First-principles data

Calculations on As₄GeSiZn₂ (I4̄, tetragonal) with HSE06 with spin-orbit coupling yield a difference between the direct and fundamental band gaps (HSE06+SOC) of 0.15 eV and a SOC-induced band gap narrowing (HSE06) of 0.08 eV.